Formula, System, Theory, Remark, Si 2p BE shift (reference: mean peak position inside defect-free 4H-SiC) [eV]
4H-SiC(11-20)/SiO2 interface structure, Si atom (bonded to 4 C at 1.83 to 1.89 Å; 2.7 Å from the defect's centre; 5.0 Å into the 4H-SiC from the interface) at interstitial C (charge +2; 7.3 Å into the 4H-SiC from the interface) in a stack, HSE06 ΔSCF, atoms' shifts narrowly missed their lab check; one small model of the interface; the frozen core made Si's shifts 12% too large in test molecules, 1.33